First-principles data

One impact of a neutral 25 eV Ar atom on initially clean Si(100)-p(2×2) buckled-dimer surface with F at a coverage of 13.5 × 10¹⁴ cm⁻² (incident along the normal, aimed at a point 0.1 Å from the highest atom, which is F, on a line that passes 0.10 Å from F 1.0 Å above the top and 1.01 Å from Si 0.2 Å below the top, slab at 0 K, depths below the host's highest atom, negative above it) was studied in r2SCAN molecular dynamics (remark: one trajectory, not a mean), where its substrate kinetic energy E_k at 1.2 fs equals 0.00 eV, its substrate kinetic energy E_k at 7.1 fs equals 0.00 eV, its substrate kinetic energy E_k at 13.1 fs equals 0.09 eV, its substrate kinetic energy E_k at 19.9 fs equals 4.61 eV, its substrate kinetic energy E_k at 36.5 fs equals 17.65 eV and its substrate kinetic energy E_k at 61.2 fs equals 17.03 eV.